With a mean-field microkinetic model on optB88-vdW//rev-vdW-DF2 (worse than guessing on published processes), we obtain for TiAl thermal ALD (TiI4 → Al(CH3)2Cl → H2) on Al-terminated gamma-TiAl(110) (doses: 10 Pa for 2 s then 100 Pa for 10 s then 100 Pa for 10 s, with 5 s purges) (remark: this model missed its lab check; saturation is unsure, as dense layers rebuild the surface; no growth of TiAl, with solid TiC favoured; that may be false, as this functional puts deposition too far uphill; the outcome rests on a by-product's vapour pressure, which is very unsure) a net Al loading per cycle at T = 200 °C of 0.00 atoms/nm² and a net Ti loading per cycle at T = 200 °C of 0.00 atoms/nm².

Calculations on thermal ALD of CuAl2 on Al-terminated θ-CuAl2(001) from [CuI]3, then Al(C2H5)3 (doses: 10 Pa for 2 s then 100 Pa for 10 s, with 5 s purges) with a mean-field microkinetic model on r2SCAN+rVV10//rev-vdW-DF2 (worse than guessing on published processes) (remark: this model missed its lab check; growth from the precursor alone may be false; saturation is unsure, as dense layers rebuild the surface; unlimited, CVD-like growth from an endless supply of gas, off the film's composition, with solid C favoured; the amount may depend on the film's assumed reach) yield a net Al loading per cycle at T = 300 °C of 4.8 atoms/nm² and a net Cu loading per cycle at T = 300 °C of 14 atoms/nm².

Calculations on thermal ALD of RuAl on Al-terminated RuAl(100) from Ru(acac)3, then AlH3(N(CH3)3) (doses: 10 Pa for 2 s then 100 Pa for 10 s, with 5 s purges, acac: acetylacetonate) with a mean-field microkinetic model on RPBE//rev-vdW-DF2 (worse than guessing on published processes) (remark: this model missed its lab check; the model has no sink for the precursor's carbon, so any that stays limits growth; some by-products' volatility is assumed; saturation is unsure, as dense layers rebuild the surface; no growth of RuAl, with solid C favoured; that may be false, as this functional puts deposition too far uphill; not yet steady) yield a net Al loading per cycle at T = 100 °C of 0.0066 atoms/nm² and a net Ru loading per cycle at T = 100 °C of 0.00 atoms/nm².

Calculations on the thermal CoAl ALD sequence Co2(CO)8/purge/Al(CH3CH(CH2)CH3)3/purge on Al/Co-terminated CoAl(110) (doses: 10 Pa for 2 s then 100 Pa for 10 s, with 5 s purges) with a mean-field microkinetic model on rev-vdW-DF2 (worse than guessing on published processes) (remark: this model missed its lab check; growth from the precursor alone may be false; the model has no sink for the precursor's carbon, so any that stays limits growth; by-products leave only because the model's crowding weakens their binding; unlimited, CVD-like growth from an endless supply of gas, off the film's composition, with solid C favoured) yield a net Al loading per cycle at T = 100 °C of 0.00 atoms/nm², a net Co loading per cycle at T = 100 °C of 6.6 atoms/nm², a net Al loading per cycle at T = 200 °C of 0.00 atoms/nm², a net Co loading per cycle at T = 200 °C of 330 atoms/nm², a net Al loading per cycle at T = 300 °C of 0.0086 atoms/nm² and a net Co loading per cycle at T = 300 °C of 13000 atoms/nm².

With a mean-field microkinetic model on rev-vdW-DF2 (worse than guessing on published processes), we obtain for the thermal RhAl ALD sequence [RhCl(PF3)2]2/purge/Al(CH3)2Cl/purge/H2/purge on Al/Rh-terminated RhAl(110) (doses: 10 Pa for 2 s then 100 Pa for 10 s then 100 Pa for 10 s, with 5 s purges) (remark: this model missed its lab check; growth from the precursor alone may be false; self-limited growth, off the film's composition) a net Al loading per cycle at T = 100 °C of 5.0 atoms/nm² and a net Rh loading per cycle at T = 100 °C of 11 atoms/nm².

Calculations on thermal atomic layer deposition of Al3Ta from TaI5, followed by AlCl3 and then H2, on the Al-terminated Al3Ta(110) surface (doses: 10 Pa for 2 s then 100 Pa for 10 s then 100 Pa for 10 s, with 5 s purges) with a mean-field microkinetic model on optB88-vdW//rev-vdW-DF2 (worse than guessing on published processes) (remark: this model missed its lab check; growth from the precursor alone may be false; saturation is unsure, as dense layers rebuild the surface; no growth of Al3Ta; that may be false, as this functional puts deposition too far uphill) yield a net Al loading per cycle at T = 100 °C of 0.00 atoms/nm², a net Ta loading per cycle at T = 100 °C of 0.00 atoms/nm², a net Al loading per cycle at T = 300 °C of 0.00 atoms/nm², a net Ta loading per cycle at T = 300 °C of 0.00 atoms/nm², a net Al loading per cycle at T = 400 °C of 0.00 atoms/nm² and a net Ta loading per cycle at T = 400 °C of 0.00 atoms/nm².

With a mean-field microkinetic model on optB88-vdW//rev-vdW-DF2 (worse than guessing on published processes), we obtain for thermal ALD of Al3Sc on Al/Sc-terminated Al3Sc(111) from Sc(N(CH3)2)3, then AlI3, then H2 (doses: 10 Pa for 2 s then 100 Pa for 10 s then 100 Pa for 10 s, with 5 s purges) (remark: this model missed its lab check; growth from the precursor alone may be false; the model has no sink for the precursor's carbon, so any that stays limits growth; saturation is unsure, as dense layers rebuild the surface; etching, with solid C favoured; that may be false, as this functional puts deposition too far uphill; the amount may depend on the film's assumed reach) a net Al loading per cycle at T = 400 °C of -11 atoms/nm² and a net Sc loading per cycle at T = 400 °C of -3.8 atoms/nm².

With a mean-field microkinetic model on r2SCAN+rVV10//rev-vdW-DF2 (worse than guessing on published processes), we obtain for thermal ALD of IrAl on Al/Ir-terminated IrAl(110) from IrCp(CO)2, then Al(CH3)2Cl, then H2 (doses: 10 Pa for 2 s then 100 Pa for 10 s then 100 Pa for 10 s, with 5 s purges) (remark: this model missed its lab check; the model has no sink for the precursor's carbon, so any that stays limits growth; saturation is unsure, as dense layers rebuild the surface; no growth of IrAl; that may be false, as this functional puts deposition too far uphill; not yet steady) a net Al loading per cycle at T = 200 °C of 0.0077 atoms/nm² and a net Ir loading per cycle at T = 200 °C of 0.0078 atoms/nm².

Calculations on the thermal NiAl ALD sequence NiCp(NO)/purge/AlH(CH3)2/purge on Al/Ni-terminated NiAl(110) (doses: 10 Pa for 2 s then 100 Pa for 10 s, with 5 s purges) with a mean-field microkinetic model on RPBE//rev-vdW-DF2 (worse than guessing on published processes) (remark: this model missed its lab check; the model has no sink for the precursor's carbon, so any that stays limits growth; saturation is unsure, as dense layers rebuild the surface; no growth of NiAl, with solid C favoured; that may be false, as this functional puts deposition too far uphill; not yet steady) yield a net Al loading per cycle at T = 300 °C of 0.023 atoms/nm² and a net Ni loading per cycle at T = 300 °C of 0.00 atoms/nm².